Relaxed structures from a DFT study of an interstitial O2 molecule in amorphous Ga-Zn oxide (Ga:Zn = 5:1)

They can include metastable forms and reference structures, such as a clean host or a free molecule. Learned potentials proposed many of the starting structures, and made any amorphous part.

A periodic cell (Ga60O104Zn12, charge -2), relaxed in HSE06:
176
Lattice="12.8622 0 0 0 12.8622 0 0 0 12.8622" pbc="T T T"
Ga 5.001 7.693 0.047
O 9.66 8.362 0.006
Ga 4.437 1.587 0.129
O 12.325 6.59 0.14
O 10.593 1.084 0.247
O 2.687 2.145 0.164
O 2.206 5.686 0.308
O 6.735 8.333 0.383
O 7.82 1.147 0.508
O 8.049 5.593 0.632
Ga 2.617 9.846 0.574
O 5.016 5.962 0.71
Ga 8.271 7.365 0.749
O 1.154 8.698 0.789
Ga 9.878 9.952 0.976
O 5.757 11.099 1.043
O 0.478 0.295 1.116
O 3.954 8.728 1.106
O 2.83 11.533 1.307
O 10.6 4.607 1.361
O 0.483 3.936 1.515
Ga 12.259 5.439 1.632
Ga 3.514 5.501 1.607
Ga 11.614 0.646 1.693
Ga 6.655 9.671 1.73
O 8.345 10.488 1.826
O 4.651 1.048 1.921
Ga 7.496 1.735 2.193
Zn 12.801 8.463 2.253
O 11.042 9.36 2.282
Zn 4.549 11.978 2.282
O 6.251 3.116 2.38
O 3.378 3.795 2.442
O 10.785 12.1 2.442
Ga 1.653 12.464 2.443
O 8.62 7.839 2.502
Ga 10.367 3.417 2.747
Ga 1.598 3.222 2.753
O 8.621 3.032 2.936
O 0.602 11.01 2.918
O 11.443 1.943 3.014
Ga 4.638 2.538 3.043
O 12.674 6.617 2.956
O 3.11 6.483 3.067
Zn 8.983 11.796 3.14
O 1.794 1.477 3.243
O 6.053 8.726 3.164
O 7.63 0.298 3.339
Ga 7.249 4.352 3.473
O 6.062 5.903 3.455
Zn 4.244 8.033 3.489
Ga 11.724 10.876 3.555
Ga 7.258 7.317 3.712
Ga 9.705 8.715 3.8
O 8.438 5.644 4.046
O 5.307 11.639 4.096
O 2.578 12.086 4.104
O 10.946 4.341 4.229
O 0.01 9.095 4.24
O 3.225 9.543 4.22
O 1.247 4.245 4.296
O 10.049 10.482 4.335
Ga 1.547 10.207 4.394
Ga 2.45 5.707 4.578
O 10.682 7.434 4.71
Ga 2.788 0.902 4.76
O 4.329 1.869 4.756
Ga 12.573 7.307 4.808
Ga 6.73 12.489 4.806
Zn 11.337 1.261 4.89
O 6.094 3.808 4.876
Ga 9.952 5.761 4.976
O 8.169 8.41 4.955
O 12.117 12.304 5.012
Ga 12.503 4.189 5.214
Ga 4.385 10.528 5.232
Ga 5.407 5.567 5.251
O 1.527 7.079 5.302
O 4.662 7.238 5.36
O 9.67 0.658 5.66
O 3.634 4.87 5.71
O 7.842 11.3 5.671
O 12.253 5.776 6.021
Zn 9.916 11.615 5.984
O 12.411 2.591 6.088
Ga 7.362 9.563 6.106
O 6.562 0.863 6.175
Ga 5.801 2.593 6.166
O 1.25 10.632 6.248
O 1.738 0.896 6.273
O 5.559 9.541 6.287
Ga 0.52 12.341 6.324
O 6.787 5.725 6.534
O 3.801 11.465 6.745
Ga 8.344 1.18 6.778
O 7.844 2.936 6.834
O 9.841 5.502 6.802
O 6.824 7.043 7.101
Ga 1.502 7.563 7.095
Ga 4.748 7.903 7.085
O 12.543 8.02 7.105
O 2.977 8.652 7.11
Ga 0.966 2.28 7.229
O 10.687 10.354 7.175
O 4.873 3.285 7.603
Ga 8.863 4.187 7.609
Ga 3.456 4.849 7.558
Ga 11.348 6.596 7.561
Zn 12.508 10.007 7.596
Ga 2.526 10.317 7.752
O 2.141 3.549 7.884
O 7.901 9.202 7.878
O 12.829 12.166 8.027
O 1.899 6.135 8.147
O 4.537 6.208 8.237
Ga 4.914 11.764 8.2
Ga 9.67 9.479 8.343
O 8.854 0.44 8.38
O 9.929 7.636 8.423
Ga 8.105 7.115 8.481
O 6.555 11.229 8.748
O 4.64 0.553 8.83
O 10.018 3.258 8.767
O 1.127 9.56 8.812
O 8.176 5.271 8.947
O 4.924 8.683 8.894
O 0.685 1.78 8.971
O 12.038 5.769 9.073
Ga 4.946 2.316 9.167
O 3.513 10.962 9.264
Ga 6.547 9.484 9.421
Ga 9.804 1.584 9.454
Ga 0.119 0.027 9.714
Ga 1.875 3 9.711
Ga 0.921 6.006 9.686
Zn 8.072 12.04 9.684
Ga 5.275 6.874 9.848
O 9.509 10.531 9.837
O 6.625 2.609 9.87
O 7.087 7.74 9.92
Zn 10.752 4.709 10.01
Ga 7.114 4.389 10.12
O 11.329 0.877 10.268
O 3.49 2.417 10.274
Zn 3.454 0.167 10.365
Ga 3.918 9.495 10.473
O 1.378 4.5 10.624
Ga 0.73 9.5 10.611
O 12.569 11.198 10.596
O 5.771 5.361 10.791
O 1.12 7.47 10.831
O 1.626 0.086 10.92
O 8.811 1.243 10.994
O 5.573 10.138 11.043
Ga 10.909 10.591 11.006
O 4.281 7.727 11.206
O 11.762 8.912 11.154
O 9.999 6.08 11.341
O 2.386 9.855 11.537
O 10.676 3.627 11.592
O 7.652 11.92 11.606
Ga 7.298 2.137 11.727
O 8.009 3.874 11.688
Ga 11.424 2.026 11.759
O 4.733 0.102 11.892
O 0.317 2.346 11.936
Ga 11.007 7.442 11.945
Ga 5.945 11.574 12.146
Ga 9.062 0.015 12.46
Ga 1.38 0.975 12.494
O 5.729 2.784 12.52
Zn 1.467 3.894 12.559
Ga 9.489 4.739 12.574
Ga 1.245 7.142 12.639
O 10.19 11.276 12.569
Zn 6.258 4.73 12.761
